DFT results

Q: What does r2SCAN give for AsFeTa4 (P4/mcc)?
A: The K is 217 GPa.

Q: What does r2SCAN give for N2Sc3Zn (P6_3/mmc)?
A: The K is 122 GPa.

Task: estimate the r2SCAN result for Mo2V7 (C2/m).
Answer: K 198 GPa

Task: estimate the r2SCAN result for CaSe8Ti4 (R-3m).
Answer: K 35.4 GPa

Task: estimate the r2SCAN result for HfRu2Ta (Fm-3m).
Answer: K 228 GPa

Q: What does r2SCAN give for LuNbO4 (P2/c)?
A: The K is 160 GPa.

Task: estimate the r2SCAN result for TaV2Sb (Ama2).
Answer: K 176 GPa

Q: What does r2SCAN+rVV10 give for La6RuSe5 (C2/m)?
A: The K is 54.2 GPa.

Q: What does r2SCAN give for CaTi3O7 (Pnma)?
A: The K is 29.5 GPa.

Q: What does r2SCAN give for O3PbZr (Cm)?
A: The K is 117 GPa.
Experimentally, O3PbZr (Pbam) has a bulk modulus of 102 GPa.

Q: What does r2SCAN give for LiRu2O4 (Pnma)?
A: The K is 131 GPa.

Q: What does r2SCAN+rVV10 give for AlInSe2Te2Zn (P1)?
A: The K is 38.1 GPa.

Q: What does r2SCAN give for LaY7 (Fm-3m)?
A: The K is 35.1 GPa.

Task: estimate the r2SCAN result for Pd3Rh2Ti4 (C2/m).
Answer: K 175 GPa

Task: estimate the r2SCAN+rVV10 result for C10H14Cu2I2N4Se2 (P2_1/c).
Answer: K 18.7 GPa

Task: estimate the r2SCAN result for Ge2NiTi2 (C2/m).
Answer: K 153 GPa

Task: estimate the r2SCAN result for SrAg2S2 (I41/amd).
Answer: K 40.6 GPa

Task: estimate the r2SCAN result for GeO6S2 (P2_1/c).
Answer: K 36.5 GPa

Task: estimate the r2SCAN result for YH3 (P-3c1).
Answer: K 81.6 GPa
Experimentally, YH3 (P-3c1) has a bulk modulus of 77.5 GPa.

Task: estimate the r2SCAN result for O5Ta2 (Pmmn).
Answer: K 214 GPa

Task: estimate the r2SCAN+rVV10 result for PtS4Sn (C2/m).
Answer: K 33.3 GPa

Task: estimate the r2SCAN result for Ti3Nb3B4 (Amm2).
Answer: K 212 GPa

Task: estimate the r2SCAN result for Ru6Cu3Sb8 (P-3m1).
Answer: K 141 GPa

Task: estimate the r2SCAN result for AsO33Ta12 (C2).
Answer: K 194 GPa

Q: What does r2SCAN give for NO2SrTa (Pmn2_1)?
A: The K is 157 GPa.

Task: estimate the r2SCAN result for In3La4Sc (I4/mmm).
Answer: K 34.0 GPa

Q: What does r2SCAN give for LaYZr2 (P4mm)?
A: The K is 35.3 GPa.

Q: What does r2SCAN give for Ag2ZrS3 (Cc)?
A: The K is 64.6 GPa.

Q: What does r2SCAN+rVV10 give for C18H12AuS12 (P-1)?
A: The K is 15.8 GPa.

Task: estimate the r2SCAN+U result for Ba3O9TaTi2 (P-3m1).
Answer: K 165 GPa

Task: estimate the r2SCAN result for MoZn6 (Fm-3m).
Answer: K 109 GPa

Q: What does r2SCAN give for CoLa2Sr (R-3m)?
A: The K is 20.7 GPa.